Calculated properties

Q: What does PET-OMat-S (machine-learned potential) give for Fe2TiZr (P4/mmm)?
A: The incompressibility is 161 GPa.

Task: estimate the DFT-HSE06 result for the TlAuS2 (1 0 0) surface (P4/mbm) (slab thickness = 14.8 Å).
Answer: ionization potential (IP) 5.7 eV

Q: What does DFT-HSE06 give for a (001)-cut slab of ZnMg2O3 (approximately 13 Å thick, {100} in cubic notation, with cadmium replacing the outermost zinc)?
A: The E_vac − E_CBM is 2.0 eV.

Q: What does DFT-HSE06 give for the Rb2PBr5 (1 0 0) surface (I4mm) (slab thickness = 11.6 Å)?
A: The ionization potential (IP) is 6.2 eV.

Q: What does DFT-r2SCAN give for KCuTe (P-6m2)?
A: The orientationally averaged effective hole mass (harmonic average) is 0.276 m₀.

Task: estimate the DFT-r2SCAN result for the (100) surface of MgCd4S3Te2 (I-4m2) (4.3 Å film).
Answer: ionization potential (IP) 5.7 eV

Task: estimate the DFT-r2SCAN result for Cu2C2N2SeS (Pm).
Answer: average volume per atom 18 Å³ per atom

Q: What does DFT-HSE06 give for the (100) surface of Ba2OHI (C2/m) (6.1 Å film)?
A: The specific surface energy is 0.3 J m-2.

Q: What does SCAN give for a bromine-on-boron substitution in AlB2-type niobium diboride (P6/mmm) (Br doping level: 6.25%)?
A: The N(E) within ~0.4 eV of EF is 0.332 states/eV per atom.

Q: What does DFT-HSE06 give for a germanium-on-manganese substitution (4-fold site) in Mn7LaO12 (Im-3) (1-in-14 replacement)?
A: The N(E) within ~0.4 eV of EF is 0.095 states/eV per atom, the spin polarisation of the electronic states near the Fermi level is 100 %, the net spin magnetic moment per cell is 53 μB and the largest on-site spin moment is 3.747 μB.

Q: What does PET-OMat-S (machine-learned potential) give for a rubidium-on-potassium substitution (next to 6 Bi and 8 K) in Bi2AuK5 (R-3m) (1-in-20 replacement)?
A: The ΔE_sub is 0.0 eV.

Task: estimate the r²SCAN+D3(BJ) result for a nanosheet of GdSI (Pmmn) (2 monolayers).
Answer: orientationally averaged effective hole mass (harmonic average) 0.433 m₀ and largest on-site spin moment 6.768 μB